Relaxed structures from a DFT study of Ta substituting for Al at the Σ3 (111)[1-10] symmetric tilt grain boundary in CsCl-type NiAl

They can include metastable forms and reference structures, such as a clean host or a free molecule. Learned potentials proposed many of the starting structures, and made any amorphous part.

A bicrystal and its third vector (Al63Ni64Ta), relaxed in r2SCAN:
128
Lattice="8.0999 0 0 4.05 7.0148 0 0 0 27.1916" pbc="T T T"
Al 1.017 0.588 0
Al 5.067 0.585 0
Al 3.039 4.096 0
Al 7.094 4.096 0
Ni 5.067 2.926 1.179
Ni 9.117 2.926 1.182
Ni 7.092 6.433 1.182
Ni 11.142 6.433 1.182
Al 3.041 1.756 1.754
Al 7.093 1.756 1.754
Al 5.067 5.265 1.754
Al 9.117 5.264 1.763
Ni 1.017 0.587 2.589
Ni 5.067 0.588 2.575
Ni 3.042 4.094 2.575
Ni 7.091 4.094 2.575
Al 5.067 2.926 3.519
Al 9.117 2.928 3.526
Al 7.094 6.432 3.526
Al 11.14 6.432 3.526
Ni 3.044 1.758 4.284
Ni 7.09 1.758 4.284
Ni 5.067 5.262 4.283
Ni 9.117 5.264 4.297
Al 1.017 0.588 5.112
Al 5.067 0.585 5.109
Al 3.04 4.096 5.11
Al 7.094 4.096 5.11
Ni 5.067 2.926 5.96
Ni 9.117 2.93 5.984
Ni 7.096 6.432 5.984
Ni 11.139 6.432 5.985
Al 3.042 1.757 6.77
Al 7.092 1.757 6.77
Al 5.067 5.264 6.77
Al 9.117 5.264 6.792
Ni 1.017 0.588 7.582
Ni 5.067 0.589 7.585
Ni 3.043 4.094 7.585
Ni 7.091 4.094 7.585
Al 5.067 2.926 8.436
Al 9.117 2.928 8.455
Al 7.094 6.432 8.455
Al 11.14 6.432 8.455
Ni 3.039 1.755 9.243
Ni 7.095 1.756 9.243
Ni 5.067 5.267 9.243
Ni 9.117 5.264 9.319
Al 1.017 0.588 10.045
Al 5.067 0.599 10.042
Al 3.052 4.09 10.042
Al 7.083 4.09 10.042
Ni 5.068 2.927 10.974
Ni 9.118 2.947 10.989
Ni 7.11 6.424 10.989
Ni 11.125 6.424 10.989
Al 3.031 1.751 11.773
Al 7.104 1.751 11.773
Al 5.068 5.278 11.773
Al 9.118 5.265 11.841
Ni 1.018 0.588 12.394
Ni 5.068 0.616 12.405
Ni 3.067 4.082 12.405
Ni 7.068 4.081 12.405
Ta 5.067 2.926 13.596
Al 9.118 2.897 13.596
Al 7.067 6.449 13.596
Al 11.168 6.449 13.596
Ni 1.018 0.588 14.797
Ni 5.067 0.617 14.786
Ni 3.067 4.081 14.786
Ni 7.068 4.081 14.786
Al 9.117 5.265 15.35
Al 3.031 1.751 15.419
Al 7.104 1.751 15.419
Al 5.068 5.278 15.419
Ni 5.068 2.927 16.218
Ni 9.117 2.947 16.203
Ni 7.11 6.424 16.202
Ni 11.125 6.424 16.203
Al 1.017 0.588 17.146
Al 5.067 0.599 17.149
Al 3.052 4.09 17.149
Al 7.083 4.09 17.149
Ni 3.039 1.755 17.949
Ni 7.094 1.755 17.948
Ni 5.067 5.267 17.948
Ni 9.117 5.264 17.872
Al 9.117 2.928 18.737
Al 7.094 6.432 18.737
Al 11.14 6.433 18.737
Al 5.067 2.926 18.756
Ni 1.017 0.588 19.609
Ni 5.067 0.589 19.606
Ni 3.043 4.095 19.606
Ni 7.091 4.094 19.607
Al 3.042 1.757 20.421
Al 7.092 1.757 20.421
Al 5.067 5.265 20.421
Al 9.117 5.264 20.399
Ni 5.067 2.926 21.232
Ni 9.117 2.93 21.207
Ni 7.096 6.432 21.207
Ni 11.139 6.432 21.207
Al 1.017 0.588 22.079
Al 5.067 0.585 22.082
Al 3.04 4.097 22.082
Al 7.094 4.097 22.082
Ni 3.044 1.758 22.908
Ni 7.09 1.758 22.908
Ni 5.067 5.262 22.908
Ni 9.117 5.264 22.895
Al 5.067 2.926 23.673
Al 9.117 2.928 23.665
Al 7.094 6.432 23.665
Al 11.14 6.432 23.665
Ni 1.017 0.587 24.603
Ni 5.067 0.588 24.617
Ni 3.042 4.094 24.617
Ni 7.091 4.094 24.617
Al 3.041 1.756 25.437
Al 7.093 1.756 25.437
Al 5.067 5.265 25.437
Al 9.117 5.264 25.429
Ni 5.067 2.926 26.012
Ni 9.117 2.926 26.01
Ni 7.092 6.433 26.01
Ni 11.142 6.433 26.01

A bicrystal and its third vector (Al31Ni32Ta), relaxed in r2SCAN:
64
Lattice="4.05 0 -0.0001 0 7.0148 0 -0.0005 0.0001 27.2556" pbc="T T T"
Al 1.015 0.588 0
Al 3.04 4.102 0
Ni 1.015 2.929 1.181
Ni 3.04 6.436 1.183
Al 3.04 1.758 1.753
Al 1.015 5.269 1.763
Ni 1.015 0.592 2.587
Ni 3.04 4.098 2.575
Al 1.015 2.931 3.524
Al 3.04 6.433 3.529
Ni 3.04 1.76 4.28
Ni 1.016 5.264 4.295
Al 1.015 0.588 5.113
Al 3.04 4.098 5.111
Ni 1.016 2.93 5.973
Ni 3.04 6.432 5.99
Al 3.041 1.758 6.766
Al 1.015 5.265 6.784
Ni 1.016 0.588 7.585
Ni 3.04 4.095 7.588
Al 1.015 2.927 8.446
Al 3.041 6.432 8.461
Ni 3.04 1.754 9.229
Ni 1.016 5.268 9.281
Al 1.015 0.592 10.054
Al 3.041 4.085 10.052
Ni 1.016 2.934 10.983
Ni 3.04 6.409 10.999
Al 3.041 1.744 11.762
Al 1.016 5.264 11.807
Ni 1.016 0.61 12.423
Ni 3.041 4.062 12.432
Ta 1.016 2.897 13.628
Al 3.04 6.455 13.628
Ni 1.015 0.61 14.834
Ni 3.04 4.062 14.824
Al 3.04 1.744 15.494
Al 1.015 5.264 15.45
Ni 1.015 2.934 16.274
Ni 3.04 6.409 16.257
Al 1.015 0.592 17.202
Al 3.04 4.086 17.205
Ni 3.04 1.755 18.027
Ni 1.015 5.268 17.976
Al 1.015 2.927 18.81
Al 3.04 6.433 18.795
Ni 1.014 0.588 19.671
Ni 3.039 4.095 19.668
Al 3.04 1.758 20.49
Al 1.015 5.265 20.473
Ni 1.015 2.93 21.284
Ni 3.04 6.432 21.266
Al 1.014 0.588 22.144
Al 3.04 4.098 22.146
Ni 3.039 1.76 22.976
Ni 1.015 5.264 22.961
Al 1.014 2.931 23.733
Al 3.039 6.434 23.728
Ni 1.014 0.593 24.669
Ni 3.039 4.098 24.682
Al 3.039 1.759 25.503
Al 1.014 5.27 25.494
Ni 1.014 2.929 26.076
Ni 3.039 6.437 26.074

A bicrystal and its third vector (Al15Ni16Ta), relaxed in r2SCAN:
{"group": "Amm2", "cell": {"a": 27.349, "b": 4.05, "c": 7.015}, "sites": [["Al", "2b", 0.5, 0, 0.1668], ["Al", "4c", 0.0686, 0, 0.5003], ["Al", "4c", 0.1316, 0, 0.1669], ["Al", "4c", 0.1905, 0, 0.8335], ["Al", "4c", 0.2522, 0, 0.5001], ["Al", "4c", 0.3129, 0, 0.1668], ["Al", "4c", 0.3709, 0, 0.8334], ["Al", "4c", 0.4356, 0, 0.5001], ["Ni", "4c", 0.0443, 0, 0.167], ["Ni", "4c", 0.0978, 0, 0.8336], ["Ni", "4c", 0.1619, 0, 0.5002], ["Ni", "4c", 0.2223, 0, 0.1668], ["Ni", "4c", 0.2811, 0, 0.8334], ["Ni", "4c", 0.3431, 0, 0.5001], ["Ni", "4c", 0.4055, 0, 0.1668], ["Ni", "4c", 0.4567, 0, 0.8334], ["Ta", "2a", 0, 0, 0.8337]]}
